Simulation summary

Q: What does HSE06 on r2SCAN geometries give for an O atom (bonded to 1 Ga and 2 Zn at 1.77 to 1.91 Å) in a-InGaZnO4 (cooling rate 270 K/ps) (quenched, defect-free, sample ID 5) (remark: such values missed their lab check; a learned potential made the glass)?
A: The ¹⁷O quadrupolar coupling constant C_Q is 4.25 MHz.

Task: estimate the r2SCAN+rVV10 result for Y,Gd-codoped m-HfO2 (P21/c), 3.12% Y and 3.12% Gd per cation site, compensating V_O on 1.56% of O sites (relaxed lattice parameters and positions (zero stress), one Hf30YGdO63 SQS, no configurational averaging) (remark: not checked against measurements).
Answer: smallest pseudocubic lattice constant 5.112 Å, second-longest pseudocubic lattice parameter 5.203 Å and largest pseudocubic lattice parameter 5.276 Å

Q: What does rev-vdW-DF2 give for substitutional N at the Nb site 3.3 Å below the Si-terminated NbSi2(10-12) surface (N displaced from the lattice site after relaxation) (remark: this method missed its lab check on pure metals)?
A: The substitutional impurity formation energy (μ_N set by gaseous NH3 minus 3/2 H2, μ_Nb by bulk solid Nb) is 4.23 eV and the seg. energy (ref. like site at depth 4.1 Å, negative favors this site) is -0.72 eV.

Task: estimate the r2SCAN on r2SCAN+rVV10 geometries result for a surface O atom (bonded to Si, and to C of the adsorbate; 0.2 Å below the adsorbate-free surface's top heavy atom) beside reacted butanal (inserted into a surface Si-O bond) on dehydrated a-SiO2 (strained, exposed Si sites, 1.4 free OH nm⁻²) (0.69 nm⁻² coverage) (remark: one small patch, and a learned potential made the glass; the surface is metastable, as it has a lower form; other products may be lower).
Answer: net Bader charge of the oxygen atom in the ground state -1.39 e and Q_Bader of O (final state, incl. core-hole charge) -0.78 e

Task: estimate the rev-vdW-DF2 result for Rh(CH3)(CO)2 on the (211) surface of rhodium (remark: this method missed its lab check).
Answer: E_f (vs. Rh(s), CH4(g), H2O(g), H2(g)) 2.04 eV

Q: What does BEEF-vdW on rev-vdW-DF2 geometries give for an ordered monolayer of the phosphonic acid C10H6F17O3P (R-PO(OH)2 → RPO3H* + ½ H2, R = 1H,1H,2H,2H-perfluorodecyl) on clean Cu(100) single-crystal surface (3.16 molecules per square nanometre, with 1 in the computational cell) (remark: this kind of calculation missed its lab check; such changes were mostly too negative)?
A: The work-function modification Δϕ due to the coating is 0.43 eV.

Task: estimate the r²SCAN result for one impact of a neutral 35 eV Ar atom on clean (100) surface of silicon with buckled dimers in a p(2×2) arrangement (incident perpendicular to a 0 K slab, targeted 0.1 Å from the uppermost Si atom, undeflected path passing 0.10 Å from a top Si atom and 1.82 Å from one 1.4 Å below the top) (remark: not checked against measurements; one trajectory, not a mean).
Answer: residual energy change ΔE (relaxed slab and departed species at rest minus unperturbed slab and free projectile) 4.86 eV

Task: estimate the HSE06 on r2SCAN geometries result for a Ga atom (bonded to 4 O; 3.80 Å from the defect) at interstitial H (charge -1; as a hydroxyl; nearest metals Zn at 2.5 Å, Zn at 2.6 Å, In at 2.7 Å, In at 2.8 Å and Zn at 2.9 Å) in amorphous In-Ga-Zn oxide (In:Ga:Zn = 1:1:4) (remark: such values missed their lab check; a learned potential made the glass; it may ionize in a larger cell; metals trap two of the electrons, and in HSE06 such forms are almost never as stable as charge +1).
Answer: ⁷¹Ga quadrupolar coupling constant C_Q 15.5 MHz

Q: What does PBE0-D3(BJ)//ωB97X-D3(BJ) give for the reaction TeHBr(g) + e⁻ → TeBr⁻(g) + H(g) (remark: not checked against measurements)?
A: The 0 K thermochemical limit for the reaction is 0.20 eV.

Q: What does PBEsol on HSE06 geometries give for interstitial H next to interstitial H in hexagonal La2O3 (space group P-3m1) (charge -1, spin 1/2, about C2 symmetry) (remark: this charge is never the stable one)?
A: The integrated spin density summed over all H sites is 0.55 electrons, the integrated spin density summed over all La sites is 0.03 electrons and the integrated spin density summed over all O sites is 0.42 electrons.

Task: estimate the HSE result for a Si atom (bonded to 4 Si at 2.35 to 2.37 Å; 2.0 Å into the Si from the interface) in a stack of SiO2/Si(001) interface (remark: one small model of the interface).
Answer: ground-state IAO charge of Si -0.06 e

Q: What does rev-vdW-DF2 give for CHCHC(O)CHCHCCH on the (110) surface of molybdenum (remark: this method missed its lab check)?
A: The formation energy taking CH4(g), H2O(g) and H2(g) as reference states is 4.39 eV.

Q: What does HSE06 + one-dimensional multiphonon theory give for In on Hf's site in monoclinic HfO2 (space group P21/c) (net spin 2 μB at charge +1 and 1 μB at charge 0) (remark: the same atoms are lower as another defect; the host also self-traps holes; from an extrapolated curve; near or past the s-wave limit, so it only shows fast capture; such values missed their lab check badly, and real capture can be far faster)?
A: The direct multiphonon-emission cross section for valence-band hole capture at 300 K, q = 0 is 1.1e-15 cm², the direct multiphonon-emission cross section for valence-band hole capture at 150 K, q = 0 is 2.6e-16 cm², the direct multiphonon-emission cross section for valence-band hole capture at 450 K, q = 0 is 2.2e-15 cm², the C_p (300 K, direct multiphonon capture, defect charge q = 0 before capture) is 7.3e-09 cm³/s and the E_a of the hole-capture cross-section σ_p(T) around 300 K (initial charge state q = 0) is 0.05 eV.

Task: estimate the PBE0-D3(BJ) result for the gas-phase reaction SiCp(OMe)3 → SiCp(OMe)2 + OMe.
Answer: Si-O bond length to the leaving ligand in the reactant 1.630 Å, sum of Wiberg-Mayer bond orders to the leaving ligand 0.78, relaxed force constant of the dissociating bond 478 N/m, Bader charge of the leaving ligand in the reactant -0.82 e and bond snapping energy (electronic, unrelaxed fragments) 507 kJ/mol

Task: estimate the r²SCAN result for t-HfO2:Ca (P42/nmc) with 3.12% Ca on the cation sublattice and 1.56% charge-compensating V_O on the O sublattice (polar-phase (111) in-plane lattice, ε_∥ = 0%, this phase in its lowest-energy epitaxial orientation, single quasirandom Hf31CaO63 supercell) (remark: the same calculation in r2SCAN+rVV10 missed its lab check; the tetragonal cell is distorted, and is tetragonal only on average; linear only in small fields).
Answer: average clamped static dielectric constant 37.2, zero-frequency out-of-plane permittivity, strain-clamped, with the fourfold axis roughly 55° from the film normal 34.7, smallest principal value of ε_r^S (static) 20.6, second-largest principal static permittivity at constant strain 40.4 and largest principal static dielectric constant at fixed strain 50.5

Task: estimate the ωB97X-V result for the TS for the homogeneous vapor-phase exchange of ligands that converts WF6 and BH3 into WHF5 and BH2F (singlet channel, step 2 out of 2).
Answer: magnitude of the imaginary vibrational frequency 119 1/cm and Hirshfeld charge of the first reactant fragment -0.06 e

Q: What does B3LYP-D4/C-PCM give for the intermediate in the aqueous cleavage of the Si-O bond of Si(OH)F2-OSiH3 (a cluster model of SiO2) by F⁻ (1 further explicit water, etchant at 1 mol/L, associative path; at this point: adduct)?
A: The Si–O_LG distance (LG: leaving group) is 1.674 Å.

Task: estimate the RPBE on rescaled rev-vdW-DF2 geometries result for Cl in place of one Mo atom 2.4 Å below the Si-terminated hexagonal MoSi2(10-11) surface (Cl relaxes off the site) (remark: the same calculation in rev-vdW-DF2 missed its lab check on pure metals; metastable, as a structure with a displaced host atom lies over 1 eV lower).
Answer: Cl-for-Mo substitutional energy with μ(Cl) = E(HCl, gas) − ½E(H2, gas) and μ(Mo) = E(solid Mo) per atom 6.08 eV

Q: What does r2SCAN with HSE06 band edges give for interstitial Zn in CuAu-ordered GaAlAs2 (space group P-4m2) (an ordered alloy, with the pure elements as reservoirs) (remark: a lower state may be missing; not checked against measurements)?
A: The defect formation enthalpy with the Fermi energy at midgap is 2.33 eV and the stable charge state q at midgap E_F is 2 e.

Task: estimate the r2SCAN ΔSCF on r2SCAN+rVV10 geometries result for an O atom (in C6MoO6; bonded to C; 2.2 Å above the adsorbate-free surface's top heavy atom; one of 4 alike) of reacted Mo(CO)6 (turned into C6H2MoNO6 (with NH2 from the slab, on Si)) on amorphous Si3N4 slab terminated by NH2 (4.3 nm⁻²) and NH (4.3 nm⁻²) (0.86 nm⁻² coverage) (remark: its lab check passed, but had no case like this; one small patch, and a learned potential made the glass; the surface is metastable, as it has a lower form; other products may be lower).
Answer: O 1s core ionization energy (relative to the vacuum level of the surface with no adsorbate, calibrated using one experimental peak) 537.27 eV

Task: estimate the HSE06 on r2SCAN+rVV10 geometries result for the 180° domain wall on (31-40) in wurtzite ZnSe (an IDB* with a kink every 3½ cells, whose step moves those kinks) (remark: not checked against measurements; small changes of the gap are unreliable).
Answer: calculated band gap E_g (of a single domain, on the supercell's k-mesh) 2.38 eV, calculated band gap E_g (with the walls, on the supercell's k-mesh) 2.42 eV, VBM position relative to the single-domain VBM -0.01 eV and E_c − E_c(single domain) 0.03 eV

Task: estimate the HSE result for interstitial Zn in 3R-MoS2 (space group R3m) (remark: a further charge may be stable; a lower state may be missing; this method missed its lab check).
Answer: maximum stable charge state 2 e and minimum stable charge state 0.00 e

Q: What does scalar-relativistic PBE0 give for the titanium–barium neutral-atom pair in isolation (lowest electronic state found, head-on collision, vs. center-of-mass energy) (remark: not checked against measurements)?
A: The r_min at 1 eV is 2.143 Å, the r_min at 3 eV is 1.967 Å, the r_min at 10 eV is 1.704 Å, the r_min at 30 eV is 1.438 Å, the r_min at 100 eV is 1.135 Å and the r_min at 300 eV is 0.870 Å.

Task: estimate the HSE06 (relaxed in HSE06) result for N on O's site in amorphous In-Ga-Zn oxide (In:Ga:Zn = 5:1:3) (at an O site originally bonded to Ga at 1.92 Å, Zn at 2.14 Å, In at 2.26 Å, In at 2.28 Å) (remark: a learned potential made the glass; not checked against measurements, and a related check on crystals missed; one site in one model).
Answer: effective two-electron correlation energy (U_eff) -1.01 eV

Task: estimate the HSE result for a W dopant on a Hf site next to an interstitial H atom in ordered Hf0.5Zr0.5O2 (space group Pc, #7) (ordered alloy, lowest-energy configuration for each charge state) (remark: not checked against measurements).
Answer: charge-state -1 relaxation volume, Fermi level pinned to the valence band edge 3.1 Å3 and ΔV_rel (q = -1, E_F = E_C) 1.3 Å3

Task: estimate the r2SCAN+rVV10 result for a gain peak (mostly the C-H stretch of CH3 bonded to N; the higher in wavenumber of 2 such) in the infrared difference spectrum (after less before, reacting groups only, field normal to the surface, 20 cm-1 line width) of the step Ge-H* + SiMe3(NMe2) → Ge-NMe2* + SiHMe3 on Ge(100)-(2×1), with one H on each dimer atom (1.3 nm² cell) (remark: not checked against measurements; this method's intensities are noisy on Si and Ge, and weak ones by twofold or more; the product may have lower forms).
Answer: height-matched single-line IR intensity gained per simulation cell 24 km/mol

Q: What does PW6B95-D3(BJ)//ωB97X-D3(BJ) give for the reactant complex of the gas-phase abstraction Ru(C2H5)Cp(CO)2 + NH2 → Ru(CH3CH)Cp(CO)2 + NH3 (spin doublet) (remark: not checked against measurements)?
A: The relative enthalpy at 298 K (vs. separated reactants) is -10.1 kJ/mol.

Q: What does ωB97M-V//PBE0-D3(BJ) give for the gas-phase reaction WCp(CO)2(NO) → WCp(CO)(NO) + CO (remark: this method missed its lab check; a ground state's spin is unsure)?
A: The bond strength as the dissociation enthalpy at T = 298 K is 242.4 kJ/mol, the Gibbs energy change on reaction at 298 K and 1 bar is 195 kJ/mol, the Gibbs energy change on reaction at 500 K and 1 bar is 162 kJ/mol and the Gibbs energy change on reaction at 700 K and 1 bar is 129 kJ/mol.

Task: estimate the transition-state theory with Eckart tunneling on ωB97M-V//ωB97X-D3(BJ) result for Pt(CH2CHCH2)2 + Zn(C2H5)2 → Pt(CH2CHCH2)(C2H5) + Zn(CH2CHCH2)(C2H5) (gas-phase ligand exchange) (remark: not checked against measurements).
Answer: log10 of the fraction of collisions leading to reaction at 100 °C (high-pressure limit) -12.1, log10 of the fraction of collisions leading to reaction at 200 °C (high-pressure limit) -10.4, log10 of the fraction of collisions leading to reaction at 300 °C (high-pressure limit) -9.6 and log10 of the fraction of collisions leading to reaction at 400 °C (high-pressure limit) -9.1

Task: estimate the r2SCAN+rVV10//rev-vdW-DF2 result for RuI3* on mixed Ru/Si-terminated RuSi(110) (CsCl structure) (remark: the same calculation in rev-vdW-DF2 missed its lab check).
Answer: adsorption energy, with more negative values meaning stronger binding -5.46 eV and energy of formation from Ru(s), HI(g) and H2(g) -4.16 eV

Task: estimate the r2SCAN+rVV10 result for Ge_ads on free-standing monolayer puckered GeS.
Answer: most stable charge state for E_F at midgap 0.00 e

Task: estimate the r2SCAN ΔSCF on r2SCAN+rVV10 geometries result for a surface Zr atom (bonded to 6 O, and to Br of the adsorbate; 1.3 Å below the adsorbate-free surface's top heavy atom) beside reacted HBr (split into Br (on Zr) and H (on O)) on clean monoclinic ZrO2(-111) slab (0.75 nm⁻² coverage) (remark: its lab check passed, but had no case like this; other products may be lower; less sure for a transition metal in a compound).
Answer: E_B(Zr 3d5/2) − E_B(substrate Zr 3d5/2) 0.02 eV, initial-state term of ΔE_B(Zr 3d5/2) relative to the substrate line 0.04 eV and final-state contribution to the Zr 3d5/2 core-level shift relative to the substrate peak -0.02 eV